Calculations on orthorhombic SnGeN₂ (Ima2) with GGA-PBEsol yield a computed band gap of 0.64 eV.
With HSE, we obtain for a (100) slab of tetragonal SrMg₂Rh₂ (P4/mbm) (11.6 Å thick layer) a computed band gap of 0.00 eV.
With HSE, we obtain for tetragonal Cs₂CdGeS₄ (I4̄) a computed band gap of 3.26 eV.
With DFT-LDA, we obtain for the (11-20) surface of RbTlZn2Sb2 (P-3m1) (9.0 Å film) a computed band gap of 0.80 eV.